Calculated properties

| formula | system | theory | contribution of tungsten 5d atomic orbitals to the molecular orbital holding the excess electron in the relaxed anion [%] | contribution of chlorine 3p atomic orbitals to the molecular orbital holding the excess electron in the relaxed anion [%] | root-mean-square radius of the excess electron's orbital at the optimized anion geometry [angstrom] |
|---|---|---|---|---|---|
| gaseous WCl5(NHtBu) | name: (tert-butylamido)pentachlorotungsten | ωB97M-V//ωB97X-D3(BJ) | 67 | 26 | 1.7 |